Simulation summary

When a 2D sheet of InGaSe2 in R3m (N = 2 layers) is calculated with DFT (LDA) (remark: doubtful: it includes the strain energy of another functional's geometry), the cleaving energy is 0.2 J/m².
We ran PBE+D3(BJ) on a 2D sheet of In3GaTe4 in Pm (N = 3 layers) and found that its cleaving energy is 0.3 J/m².
When a 2D sheet of α-gold monoselenide (N = 2 layers) is calculated with PBE+D3(BJ), the cleaving energy is 0.5 J/m².
We ran PBE+D3(BJ) on a 2D sheet of In2SeS in R3m (N = 2 layers) and found that its cleaving energy is 0.3 J/m².
We ran rev-vdW-DF2 on a 2D sheet of SnGeSe2 in Pmc21 (1 monolayer) and found that its cleaving energy is 0.5 J/m².
When a 2D sheet of 1T-titanium diselenide (N = 3 layers) is calculated with PBE+D3(BJ), the cleaving energy is 0.6 J/m².
When a 2D sheet of carbon in R-3m (1 monolayer) is calculated with DFT (LDA), the cleaving energy is 0.1 J/m².
When a 2D sheet of 1T-tin disulfide (N = 4 layers) is calculated with r2SCAN+rVV10, the cleaving energy is 0.3 J/m².
We ran r2SCAN+rVV10 on a 2D sheet of boron trioxide in R-3c (N = 2 layers) and found that its cleaving energy is 0.3 J/m².
When a 2D sheet of Nb2S5 in Pmmn (N = 2 layers) is calculated with rVV10, the cleaving energy is 0.3 J/m².
When a 2D sheet of WSSe in Pm (N = 4 layers) is calculated with SevenNet-l3i5+D3(BJ) (machine-learned potential), the cleaving energy is 0.5 J/m².
When a sheet of InGaSeTe in Cm (1 layer) is calculated with PBE+D3(BJ), the cleaving energy is 0.3 J/m².
When a 2D sheet of InSbTe3 in R3m (1 monolayer) is calculated with PBE+D3(BJ), the cleaving energy is 0.5 J/m².
We ran PBE+D3(BJ) on a sheet of InAsS4 in P2/m (1 layer) and found that its cleaving energy is 0.4 J/m².
When a 2D sheet of cadmium chloride in R-3m (N = 3 layers) is calculated with PBE+D3(BJ), the cleaving energy is 0.2 J/m².
We ran PBE+D3(BJ) on a 2D sheet of CdI2-type tin diselenide (N = 3 layers) and found that its cleaving energy is 0.4 J/m².